DFT results

Calculations on hexagonal Ti₂VSnB₄ (space group P6̄m2) with DFT (r2SCAN) yield a modulus of elasticity in shear of 155 GPa and a Young's modulus E of 369 GPa.